Compound  Symmetry  Method  Elongation of the equilibrium shape  Flatness of the equilibrium shape  Share of the equilibrium shape on its main form of face [%]  Mean surface energy of the equilibrium shape [J/m²]  Formation energy of a 5 nm particle [eV per atom]  Sphericity of the equilibrium shape
Co2Ga2Ge  P-3m1  DFT-r2SCAN  1.11  1  49  1.468  0.010  0.92